Simulation summary

formula  symmetry  system  theory  remark  WF [eV]
RhPt3Sb8  R-3  (0001) surface, 11.1 Å film  r2SCAN  -  4.59
CaRhSn2  -  (001) slab, ~15 Å thick, outermost Sn replaced by Ga  SCAN+rVV10  -  4.17
Fe2AlSi  P4/mmm  (110) face, 3.9 Å thick film  MGGAC  -  4.51
ZrNb2WN4  P3m1  (11-20) surface, 4.5 Å film  PBEsol  -  3.96
LaNiCu2  P-1  (110) face, 12.1 Å thick film  r2SCAN  -  3.04
Pt4Pd4Zn  I4/mmm  (110) face, 11.6 Å thick film  r2SCAN  -  5.20
Ta8Au  I4/mmm  (001) surface, 3.4 Å film  HSE06  -  3.84
La3ZnIn2  P-3m1  (10-10) face, 9.4 Å thick film  PBEsol  -  3.23
MoRh2Al  P4/mmm  (110) face, 7.9 Å thick film  r2SCAN  -  4.68
Ca2BiS  R-3m  (11-20) face, 8.0 Å thick film  LDA  doubtful  3.60
Ti2CSb  R-3m  (11-20) face, 4.8 Å thick film  rev-vdW-DF2  -  4.23
HfNi6Si6  P6/mmm  (10-11) face, 3.7 Å thick film  PBEsol  -  4.96
NbAuAl  P-6m2  (11-20) face, 13.1 Å thick film  LDA  -  4.91
Zr5Ru  C2/m  (100) surface, 20.5 Å film  r2SCAN  -  3.41
Ba2SrTaO6  C2/m  (010) surface, 6.0 Å film  LDA  -  4.53
Ta2Co3Sn  P6_3/mmc  (10-10) face, 4.3 Å thick film  r2SCAN  -  4.11